AlGa2Te3 [C2/m, #12] by G0W0@r2SCAN (with r2SCAN's spin-orbit coupling added) -> theoretical G0W0+SOC direct band gap 2.25 eV, lowest direct bandgap relative to the fundamental bandgap (one-shot GW with spin-orbit interaction) 0.04 eV
Tl3Pd2La3 [P-62m, #189], (11-21) face by r2SCAN+rVV10 -> specific surface energy 1.00 J/m²
Cu3BiS4 [I-42m, #121] by r²SCAN -> minimum anti-site pair energy 0.78 eV
potassium zirconate (K2ZrO3) [Pnma, #62] by HSE06 -> theoretical VBM–CBM gap 5.29 eV
SnLa2O5 [Pnma, #62] by HSE06 -> theoretical direct band gap 4.51 eV, theoretical electronic band gap Eg with SOC included 4.50 eV, mass density 6.44 g/cc, ΔE vs. competing phases 52 meV/atom
Pt2PdNdB [P4mm, #99] by r²SCAN -> modulus of rigidity 58 GPa, modulus of elasticity 157 GPa
AlMnPd2 [I4/mmm, #139] by GGA-PBEsol -> enthalpy of formation -0.53 eV/atom
CoTh3Te2 [C2/m], (131) surface, no spin by r²SCAN -> specific surface energy 0.79 J/m²
Cr3GeC [Cmcm, #63], (130) face by RPBE -> RPBE adsorption energy of H -0.58 eV
Bi4O7 [P-1, #2] by the study of doping limits (r2SCAN, against HSE06's band edges) -> p-type Fermi-level pinning energy above the valence-band maximum 0.62 eV
CuAu-I AlInAs2 by r²SCAN -> mass density 4.75 g/cc, ΔE vs. competing phases 14 meV/atom, E_coh 3.43 eV/atom
Co7Ge8WTe8 [P1, #1] by HSE06 -> theoretical VBM–CBM gap 0.09 eV